{"formula": "β-cristobalite silica", "sg": "#122", "case": "[110], [001] shear strain component = +2.4%", "xc": "BKS (force field)", "remark": "doubtful", "strain energy Es [meV per atom]": 2.272, "shearing stress [GPa]": 1.759}
{"formula": "tetragonal Pt₈Mn", "sg": "#139", "case": "[100], [001] shear strain component = +2.25%", "xc": "HISS", "remark": "doubtful", "strain energy Es [meV per atom]": 2.969, "shearing stress [GPa]": 2.818}
{"formula": "orthorhombic In₂GaZnAu₄Ba₂", "sg": "#21", "case": "(001) biaxial strain, ε∥ = +2%, ε⊥ = 0", "xc": "MACE-MPA-0 (machine-learned potential)", "strain energy Es [meV per atom]": 6.305, "mean in-plane normal stress in the tension-positive convention [GPa]": 1.874}
{"formula": "HgZn3S3Te", "sg": "R3m", "case": "-1.6% uniaxial strain along [1-100]", "xc": "Stillinger-Weber (force field)", "strain energy Es [meV per atom]": 1.425, "uniaxial tensile stress (negative in compression) [GPa]": -1.166}
{"formula": "orthorhombic Bi₂Sr₂O₇", "sg": "#74", "case": "-2.4% strain along the [001] axis, no transverse cell relaxation", "xc": "PBEsol", "strain energy Es [meV per atom]": 5.311, "uniaxial tensile stress (negative in compression) [GPa]": -4.797}
{"formula": "spinel germanium nitride", "case": "ε_[001] = -2%, uniaxial", "xc": "PET-OMAD-S (machine-learned potential)", "strain energy Es [meV per atom]": 3.357, "uniaxial tensile stress (negative in compression) [GPa]": -5.438}
{"formula": "MgTe", "sg": "F-43m", "case": "+1.6% biaxial strain in the (001) plane, other dimensions held", "xc": "optB88-vdW", "strain energy Es [meV per atom]": 3.986, "mean in-plane normal stress in the tension-positive convention [GPa]": 1.107}
{"formula": "rhombohedral Zn₆CdS₇", "sg": "#160", "case": "[11-20], [0001] shear strain component = +5.4%", "xc": "r2SCAN", "strain energy Es [meV per atom]": 4.886, "shearing stress [GPa]": 1.425}